With DFT-r2SCAN, we obtain for CoPd2Pt [#99] an average Bader charge of Co of 0.57 e, an average Bader charge of Pd of -0.10 e and an average Bader charge of Pt of -0.37 e. With DFT-r2SCAN, we obtain for La2MnIr3As4 [#115] an average Bader charge of La of 1.60 e, an average Bader charge of Mn of 0.75 e, an average Bader charge of Ir of -0.87 e and an average Bader charge of As of -0.34 e. With DFT-r2SCAN, we obtain for Fe2IrPt2 [Immm] an average Bader charge of Fe of 0.85 e, an average Bader charge of Ir of -0.71 e and an average Bader charge of Pt of -0.50 e. With DFT-r2SCAN, we obtain for Sr4BiO7 [#4] an average Bader charge of Sr of 1.61 e, an average Bader charge of Bi of 2.51 e and an average Bader charge of O of -1.28 e. Calculations on Sr3ZnGa [#63] with r2SCAN+rVV10 yield an average Bader charge of Sr of 1.11 e, an average Bader charge of Zn of -1.45 e and an average Bader charge of Ga of -1.88 e. Calculations on Y6Ag5Au [#65] with DFT-r2SCAN yield an average Bader charge of Y of 1.62 e, an average Bader charge of Ag of -1.53 e and an average Bader charge of Au of -2.03 e. Calculations on C20H44N4NiO4P2S4 [P-1] with r2SCAN+rVV10 yield an average Bader charge of N of -1.49 e, an average Bader charge of H of 0.05 e, an average Bader charge of Ni of 0.74 e, an average Bader charge of C of 0.22 e, an average Bader charge of P of 3.33 e and an average Bader charge of O of -1.36 e. Calculations on YNi4Rh [#65] with DFT-r2SCAN yield an average Bader charge of Y of 1.77 e, an average Bader charge of Ni of -0.26 e and an average Bader charge of Rh of -0.75 e. With DFT-r2SCAN, we obtain for Ca3Pt4Ga7 [#12] an average Bader charge of Ca of 1.41 e, an average Bader charge of Pt of -1.46 e and an average Bader charge of Ga of 0.23 e. With r2SCAN+rVV10, we obtain for Ba2Zn2P3 [#12] an average Bader charge of Ba of 1.31 e, an average Bader charge of Zn of 0.55 e and an average Bader charge of P of -1.25 e. Calculations on Pt2AuIn2 [#71] with DFT-r2SCAN yield an average Bader charge of Pt of -0.77 e, an average Bader charge of Au of -0.33 e and an average Bader charge of In of 0.94 e. Calculations on Sc3Cu3GeSi2 [#189] with DFT-r2SCAN yield an average Bader charge of Sc of 1.54 e, an average Bader charge of Cu of -0.36 e, an average Bader charge of Ge of -0.93 e and an average Bader charge of Si of -1.30 e. Calculations on ScZrAuIn [#99] with DFT-r2SCAN yield an average Bader charge of Sc of 1.48 e, an average Bader charge of Zr of 1.18 e, an average Bader charge of Au of -1.59 e and an average Bader charge of In of -1.07 e. Calculations on MoPt12Cu3 [#123] with DFT-r2SCAN yield an average Bader charge of Mo of 1.30 e, an average Bader charge of Pt of -0.23 e and an average Bader charge of Cu of 0.49 e. Calculations on Pd14AuZn [#38] with DFT-r2SCAN yield an average Bader charge of Pd of -0.03 e, an average Bader charge of Au of -0.23 e and an average Bader charge of Zn of 0.63 e. With r2SCAN+U, we obtain for HgIn2NpCl6 [#146] an average Bader charge of Hg of 0.02 e, an average Bader charge of In of 0.83 e, an average Bader charge of Np of 2.34 e and an average Bader charge of Cl of -0.67 e. With DFT-r2SCAN, we obtain for Cs2Mg2W3O12 [P213] an average Bader charge of Cs of 0.89 e, an average Bader charge of Mg of 1.79 e, an average Bader charge of W of 2.93 e and an average Bader charge of O of -1.18 e. With DFT-r2SCAN, we obtain for FeV4S8 [P63/mmc] an average Bader charge of Fe of 1.13 e, an average Bader charge of V of 1.46 e and an average Bader charge of S of -0.87 e. With r2SCAN+U, we obtain for BaNiF5 [#19] an average Bader charge of Ba of 1.76 e, an average Bader charge of Ni of 1.73 e and an average Bader charge of F of -0.70 e. Calculations on CaSe2 [Pa-3] with r2SCAN+rVV10 yield an average Bader charge of Ca of 1.51 e and an average Bader charge of Se of -0.75 e. With DFT-r2SCAN, we obtain for Mg14ZnSi [#38] an average Bader charge of Zn of -2.79 e and an average Bader charge of Si of -3.03 e. With DFT-r2SCAN, we obtain for SiO2 (silicon(IV) oxide) [#227] an average Bader charge of Si of 3.38 e and an average Bader charge of O of -1.69 e. Calculations on ScPuI4 [#10] with r2SCAN+rVV10 yield an average Bader charge of Sc of 1.50 e, an average Bader charge of Pu of 1.39 e and an average Bader charge of I of -0.72 e. Calculations on CdPaI2F6 [#65] with r2SCAN+rVV10 yield an average Bader charge of Cd of 1.23 e, an average Bader charge of Pa of 3.28 e, an average Bader charge of I of -0.14 e and an average Bader charge of F of -0.70 e. With r2SCAN+rVV10, we obtain for ordered Zr0.5Ti0.5Se2 [#10] an average Bader charge of Zr of 2.01 e, an average Bader charge of Ti of 1.73 e and an average Bader charge of Se of -0.93 e. Calculations on FrTl5Br6 [C2/m] with r2SCAN+rVV10 yield an average Bader charge of Fr of 0.84 e, an average Bader charge of Tl of 0.67 e and an average Bader charge of Br of -0.70 e. Calculations on Sc2ZrRh3 [P4/mmm] with DFT-r2SCAN yield an average Bader charge of Sc of 1.58 e, an average Bader charge of Zr of 1.62 e and an average Bader charge of Rh of -1.59 e. Calculations on Sr2Cu3AuAl4 [P-4m2] with DFT-r2SCAN yield an average Bader charge of Sr of 1.36 e, an average Bader charge of Cu of -1.49 e, an average Bader charge of Au of -2.12 e and an average Bader charge of Al of 0.97 e. With r2SCAN+rVV10, we obtain for Tl2Cu2USe4 [#12] an average Bader charge of Tl of 0.57 e, an average Bader charge of Cu of 0.36 e, an average Bader charge of U of 1.90 e and an average Bader charge of Se of -0.94 e. With DFT-r2SCAN, we obtain for Zr2CuAuIn2 [#6] an average Bader charge of Zr of 1.61 e, an average Bader charge of Cu of -1.15 e, an average Bader charge of Au of -1.81 e and an average Bader charge of In of -0.13 e. With r2SCAN+rVV10, we obtain for Mg2SiSe4 [#121] an average Bader charge of Mg of 1.65 e, an average Bader charge of Si of 2.27 e and an average Bader charge of Se of -1.39 e. With DFT-r2SCAN, we obtain for TbPd2Ga [#62] an average Bader charge of Tb of 1.63 e, an average Bader charge of Pd of -0.88 e and an average Bader charge of Ga of 0.13 e.